Computed values

| Formula | Symmetry | System | Method | Remark | Result |
|---|---|---|---|---|---|
| amorphous In-Ga-Zn oxide (In:Ga:Zn = 4:1:1) | - | O atom (neighbours Ga at 1.86 Å (which has 4 O), Zn at 2.03 Å (4 O), Zn at 2.07 Å (4 O), In at 2.30 Å (4 O); 2.62 Å from the defect) at an O vacancy (charge 0; the missing O was bonded to 1 In, 1 Ga and 2 Zn; nearest metals Ga at 1.6 Å, In at 1.7 Å, Zn at 2.4 Å, Zn at 2.5 Å and Zn at 3.5 Å) | r²SCAN | such values missed their lab check; a learned potential made the glass | quadrupole coupling C_Q of ¹⁷O -3.18 MHz; field-gradient asymmetry η 0.60 |
| the reaction cyclo[CCHCHCHCH]* → cyclo[CCCHCHCH]* + H* on Ni/Si-terminated NiSi(111) precovered with 13.0 Si per nm² | - | 1.16 nm² cell | r²SCAN+rVV10//rev-vdW-DF2 | not checked against measurements | reaction energy (each species adsorbed separately) -0.57 eV |
| cubic SiC (3C, F-43m) doped with 7.6×10²⁰ cm⁻³ As (1.56% of the Si sites) | - | periodic array of neutral dopants, at the undoped r2SCAN lattice, no spin-orbit coupling | LAK on r²SCAN geometries | not checked against measurements | band velocity relative to the undoped band's (corrected for the array's band folding, at the Fermi surface) 1; spectral weight kept by the unfolded band (at the Fermi surface) 99 %; share of the band on As (at the Fermi surface) 2.6 %; share of the band on the replaced atom before doping (at the Fermi surface) 1.2 % |
| a-SiCN:H with 39 at.% H (modeled as Si36N22C28H54) | - | reaction Si-C + HBr → Si-Br + H-C of one molecule with one Si-C bond, at the bond with the lowest transition state found | PBE0-D3(BJ) on r²SCAN+rVV10 geometries | barely checked against measurements; the glass is a bond-switching model; probably about 0.2 eV too low, to judge by coupled cluster on molecules; the molecule may have easier ways to react | activation barrier (from the molecule's lowest state beside the bond) 0.33 eV |
| amorphous InGaO_x (In/Ga = 1/1) | - | O atom (bonded to 1 In and 3 Ga; 2.91 Å from the defect) at interstitial H (charge -1; as a hydroxyl; nearest metals Ga at 2.6 Å, In at 2.6 Å, In at 2.6 Å, In at 2.7 Å and In at 3.2 Å) | LAK on r²SCAN geometries | such values missed their lab check; a learned potential made the glass; it may ionize in a larger cell; metals trap two of the electrons, and in HSE06 such forms are almost never as stable as charge +1 | quadrupole coupling C_Q of ¹⁷O 2.52 MHz |
| gas-phase ion-pair formation e⁻ + InH2(SiMe3) → InH(SiMe3)⁺ + H⁻ + e⁻ | - | - | ωB97M-V//ωB97X-D3(BJ) | not checked against measurements | thermochemical threshold energy at 0 K 7.89 eV |
| an isolated pair of neutral Ne and P atoms | - | lowest electronic state found, classical scattering by the repulsive part of the potential, by centre-of-mass energy | scalar-relativistic ωB97M-V | not checked against measurements | momentum-transfer cross section (at 100 eV) 2.21 Å²; momentum-transfer cross section (at 300 eV) 1.29 Å²; momentum-transfer cross section (at 1000 eV) 0.547 Å²; momentum-transfer cross section (at 3000 eV) 0.217 Å² |
| the aqueous equilibrium C6H8O7 ⇌ C6H7O7⁻ + H⁺ | - | ligand, in any protonation state: citrate | LC-ωPBE-D3(BJ)/SMD//B3LYP-D4 with no outer waters and a literature proton hydration energy | the same calculation in ωB97M-V/SMD missed its lab check; the method's mean absolute error on like measurements is 3.8 log units | pKa at 25 °C 5.6 |
| gas-phase reaction Si(allyl)(OMe)3 → Si(OMe)3 + allyl | - | - | PBE0-D3(BJ) | not checked against measurements | bond dissociation enthalpy at 298 K 318.8 kJ/mol; reaction entropy at 298 K and 1 bar 180 J/(mol K) |
| clean Cu(111) | - | reaction Hf(NEtMe)4 → Hf(NEtMe)3* + NEtMe* (Hf(NEtMe)4 = tetrakis(ethylmethylamido)hafnium) at a full inhibitor layer of acetylacetone (enol) (bound by Hacac → C5H7O2* + ½ H2; 2.7 per nm²), 1.48 nm² cell | optB88-vdW//r²SCAN+rVV10 | not checked against measurements; the inhibitors move aside, over an unknown barrier; the top may be a constrained point on the way into the layer | transition-state energy (relative to the separated reactants) -0.45 eV; shift of the transition-state energy by the inhibitor (inhibited less uninhibited surface, each at its best site) 0.65 eV |
| breakdown of Mo(CO)(NO) already adsorbed on molybdenum (111) into Mo(CO)* and NO* | - | - | harmonic transition-state theory on RPBE//rev-vdW-DF2 | only an estimate, as no saddle converged | log10 of the forward rate constant in s⁻¹ (200 °C) 7.1; log10 of the forward rate constant in s⁻¹ (300 °C) 8.1; log10 of the forward rate constant in s⁻¹ (400 °C) 8.9; log10 of the backward rate constant in s⁻¹ (300 °C, per site at unit coverages) 10.8 |
| protonolysis reaction AlH(CH3)2(g) + H2O2(g) → Al(CH3)2(OOH)(g) + H2(g) | - | - | ωB97M-V//ωB97X-D3(BJ) | - | Eckart tunneling factor at the highest transition state (100 °C) 1; Eckart tunneling factor at the highest transition state (200 °C) 1; Eckart tunneling factor at the highest transition state (300 °C) 1; Eckart tunneling factor at the highest transition state (400 °C) 1 |
| amorphous indium gallium zinc oxide with an atomic ratio of In:Ga:Zn = 5:1:6 | - | In atom (bonded to 5 O; 2.72 Å from the defect) at interstitial H (charge +1; as a hydroxyl; nearest metals Zn at 2.5 Å, In at 2.6 Å, In at 2.7 Å, In at 3.1 Å and Ga at 3.2 Å) | HSE06 on r²SCAN geometries | such values missed their lab check, which had only other elements; a learned potential made the glass | quadrupole coupling C_Q of ¹¹⁵In -210 MHz |
| alpha-Ga2O3 | R-3c, No. 167 | Cu_Ga | DD-RSH-CAM | less sure for a partly filled d or f shell; the host's gap may be too wide; this method missed its lab check | transition level above valence band (+1/0) 1.49 eV; transition level below conduction band (+1/0) 4.41 eV; transition level above valence band (0/-1) 2.56 eV; transition level below conduction band (0/-1) 3.35 eV |
| fluorinated monoclinic ZrO2(-111), with 18.0 F per nm² | - | etch step *ZrF4 + *O + HF(g) + HF(g) → *ZrF4-F + *O-H + HF(g) (HF splitting its H-F bond over ZrF4 and O, with a second HF as the proton's relay), at a site with one Zr that starts bonded to O at 1.97, O at 1.99, O at 2.24, F at 2.02, F at 2.07, F at 2.16 and F at 2.36 Å, 1.33 nm² cell | RPBE//r²SCAN+rVV10 | not checked against measurements; the surface is metastable, as it has a lower form | activation barrier (from the adsorbed state) 1.43 eV; transition-state energy (relative to the separated reactants) 1.22 eV; reverse barrier (from the adsorbed products) 0.05 eV; overall barrier (largest rise from any state to a later one, desorption included) 1.49 eV |
| 4H-SiC | P63mc | vacancy of C next to a vacancy of Si, 4H polytype, charge +1, spin 3/2, on the hexagonal site of C and the hexagonal site of Si, about C3v symmetry, nucleus: Si with 4 C at 1.88 to 1.89 Å, 4.61 Å from the atom with the most spin, mean of 3 alike | PBEsol on HSE06 geometries | a state with opposed spins is lower; not HSE06's ground state; not a gapped ground state in this method; the isotropic part lacks core polarization | isotropic ²⁹Si hyperfine coupling a -1.91 MHz; axial ²⁹Si hyperfine coupling b (A∥ = a + 2b) -0.50 MHz |